First-principles data

Q: What does r2SCAN give for Co₅Au [P4/nmm, tetragonal]?
A: The ΔH_f is 0.05 eV/atom.